DFT results

Calculations on ZrCuSiP [P4/nmm] with r²SCAN yield a N(E) within ~0.2 eV of E$_F$ of 0.158 states/eV per atom. Calculations on CoCu [Pm$\bar{3}$m] with SevenNet-l3i5 (machine-learned potential) yield an E$_{form}$ of 0.24 eV atom⁻¹.